Calculated properties

Q: What does DFT-HSE06 give for the point defect $\mathrm{V_{Ge}}$ in zinc-blende SiGe (chemically ordered alloy, total spin moment of 1 μ_B in the -1 charge state and 2 μ_B in the -2 charge state) (remark: the same atoms are lower as another defect; the spin is unsure; such values missed their lab check)?
A: The lattice relaxation energy in charge state -1, starting from the relaxed structure of charge state -2 is 0.18 eV, the Huang–Rhys factor in charge state -1, starting from the geometry of charge state -2 is 14, the effective vibrational quantum ħΩ at charge -1 along the generalized coordinate Q between charge states -1 and -2 is 13 meV, the lattice relaxation energy in charge state -2, starting from the relaxed structure of charge state -1 is 0.18 eV, the Huang–Rhys factor in charge state -2, starting from the geometry of charge state -1 is 16 and the effective vibrational quantum ħΩ at charge -2 along the generalized coordinate Q between charge states -1 and -2 is 11 meV.